[r2SCAN] L21 Ni₂TiIn, (311) slab, spin-paired calculation: work function = 4.11 eV
[r2SCAN+rVV10] Y3Pd2 in R-3, (21-31) surface: work function = 3.44 eV
[r2SCAN] A15 V3As in Pm-3n, (221) surface: work function = 3.96 eV
[r2SCAN] Fe₇Ni₂ in P-3m1, (10-16) slab: work function = 4.20 eV
[r2SCAN] Ti₄Al₅ in I4/mmm, (110) slab: work function = 4.41 eV
[r2SCAN] A15 Ta₃Sn, (211) slab: work function = 4.01 eV
[r2SCAN] Nd₃As₂Se in Immm, (105) slab: work function = 3.02 eV
[r2SCAN] Sc₅BS₄ in I4/m, (310) slab: work function = 3.04 eV
[r2SCAN] SrCoGa₄ in Pmma, (101) slab, spin-paired calculation: work function = 3.40 eV
[r2SCAN] antiperovskite Ce₃AlN, (111) slab: work function = 3.24 eV
[r2SCAN+rVV10] NaCd₂ in P6/mmm, (10-11) slab: work function = 3.31 eV
[r2SCAN] Y₂MgGa₂ in P4/mbm, (100) slab: work function = 3.68 eV
[r2SCAN] Co₅Al₆ in Immm, (001) slab: work function = 4.64 eV
[r2SCAN] Y₂GeP in Cmcm, (111) slab: work function = 3.54 eV
[r2SCAN] Ir₂Au in P-3m1, (01-11) slab: work function = 5.47 eV
[r2SCAN] Sc6Al2N in Fm-3m, (111) surface: work function = 3.83 eV
[r2SCAN+D4] Ge₅Te₆ in C2/m, (110) slab: work function = 4.83 eV
[r2SCAN] Ho₄S₃ in R-3m, (0001) slab: work function = 3.85 eV
[r2SCAN+rVV10] In5Bi3 in I4/mcm, (111) surface: work function = 4.16 eV
[r2SCAN] Ce6HoO12 in R-3, (14-50) surface: work function = 2.65 eV
[r2SCAN] LaPt₂B in P6₂22, (11-22) slab: work function = 3.45 eV
[r2SCAN] Nb3W2Mo4 in P-3m1, (10-16) surface: work function = 3.94 eV
[r2SCAN] Tb₂Mg₃Ni₂ in Cmmm, (111) slab, spin-paired calculation: work function = 3.56 eV
[r2SCAN] Mo₅B₃ in I4/mcm, (102) slab: work function = 4.41 eV
[r2SCAN] dihafnium nitride (Hf₂N) in Pnnm, (110) slab: work function = 3.57 eV
[r2SCAN] K₂AgAu in Cmcm, (100) slab: work function = 1.87 eV
[r2SCAN] TaPd5 in Cmmm, (151) surface: work function = 4.70 eV
[PBEsol] sudburyite (palladium antimonide) in P6₃/mmc, (11-20) slab: work function = 4.71 eV
[r2SCAN] Ti₂NbSb in P4/mmm, (110) slab: work function = 4.12 eV
[r2SCAN] HfMo₂ in Fd-3m, (211) slab: work function = 3.89 eV
[r2SCAN] Sc₂GeS in I4₁/amd, (100) slab: work function = 4.02 eV
[r2SCAN+rVV10] Bi₃Te₂Se₂ in C2/m, (201) slab: work function = 4.36 eV